Task: estimate the HSE06 result for Ge on Zr's site next to Hf on Zr's site in monoclinic ZrO2 in P21/c (charge +1, spin 1/2, about C1 symmetry, nucleus: Zr with 7 O at 2.03 to 2.22 Å, 2.22 Å from the atom with the most spin) (remark: the isotropic part lacks core polarization).
Answer: anisotropic component (A∥ − A_iso)/2 of the ⁹¹Zr hyperfine tensor -0.55 MHz

Task: estimate the HSE06 result for the N–Ta complex (N(O)–Ta(Hf)) in HfZrO4 in Pc (polar orthorhombic phase, Hf and Zr in alternate (001) planes, charge +1, spin 1/2, on the O site with 2 Hf and 1 Zr at a mean 2.11 Å, about C1 symmetry, nucleus: Zr with 6 O at 2.03 to 2.26 Å and 1 N at 2.28 Å, 2.28 Å from the atom with the most spin) (remark: hardly checked against measurements for such a metal; this charge is never the stable one; the isotropic part lacks core polarization).
Answer: anisotropic component (A∥ − A_iso)/2 of the ⁹¹Zr hyperfine tensor -0.38 MHz